Computed values

Calculations on a free-standing 2.9 nm thick (110) film of Mo in Im-3m (13 atomic layers, 300 K, current along [1-1-1]) with DFT (r2SCAN) (remark: not checked against measurements) yield a ballistic conductance per width of 46.4 G₀/nm, a ballistic conductance per cross-sectional area of 1.24 ×10¹⁵ S/m², a ratio to the bulk's ballistic conductance per area of 1.03 and a ratio to the bulk's conductivity (at the same constant relaxation time) of 0.903.
With hybrid DFT (HSE06), we obtain for Ru at an interstitial site (Ruᵢ) in monoclinic HfO₂ in P2₁/c (charge -1, spin 1/2, about C1 symmetry, nucleus: Ru with 4 O at 2.04 to 2.28 Å and 5 Hf at 2.59 to 2.76 Å, part of the defect and with the most spin) (remark: transition-metal guests' couplings missed their lab check; this charge is never the stable one; the orbital term is left out, and may be large) an isotropic ¹⁰¹Ru hyperfine coupling a of -121 MHz and an axial ¹⁰¹Ru hyperfine coupling b (A∥ = a + 2b) of -23.5 MHz.